First-principles data

compound; space group; case; theory; remark; E_form [eV]
In₆GaP₄As₃; P1, No. 1; V_{In}[0] (site 1 of 6), supercell size: 28 atoms, reference: pure elements; PBEsol; -; 3.06
YSc3Al2N6; C2/m; neutral N vacancy (next to 1 Al, 3 Sc and 2 Y), 36-atom cell, from the pure elements; PBEsol; -; 3.42
NiCu; P63/mmc; neutral Ni vacancy, 36-atom cell, Cu-rich; PBEsol; -; 1.72
La₄Ge₃; I4̄3d, No. 220; Laᵢ[0], 28-atom host supercell, La-rich regime; r2SCAN; -; 2.12
Te₂As₂Se; -; Te_{Se}[0] in a sheet, supercell size: 60 atoms, reference: pure elements; PET-OMAD-S (machine-learned potential); -; 0.40
Mg₄Rh₂AuCu; R3̄m, No. 166; V_{Au}[0], supercell size: 32 atoms, reference: pure elements; PBEsol; -; 1.48
Ba3LaFe2O9; P-3m1; neutral Ba vacancy (9-fold site), 30-atom cell, from the pure elements; WC; doubtful: it includes the strain energy of another functional's geometry; 7.78
Sr₂Cu₃Se₂O₂; I4/mmm, No. 139; V_{Cu}[0] (4-fold site), supercell size: 36 atoms, reference: pure elements; SG4; doubtful: it includes the strain energy of another functional's geometry; 0.64
Cs2BaSn2Te4; C2/m; neutral Sn vacancy, 27-atom cell, from the pure elements; MACE-MPA-0 (machine-learned potential); -; 1.11
Pd₁₂CuSb₃; P4/mmm, No. 123; V_{Sb}[0] (site 1 of 2), supercell size: 32 atoms, reference: pure elements; AM05; doubtful: it includes the strain energy of another functional's geometry; 3.45
Cs₂Cu₂SSe; Amm2, No. 38; V_{S}[0], supercell size: 36 atoms, reference: pure elements; LDA; doubtful: it includes the strain energy of another functional's geometry; 3.78
LaFeAl11; P-1; neutral Al vacancy (next to 10 Al), 26-atom cell, from the pure elements; r2SCAN; -; 0.24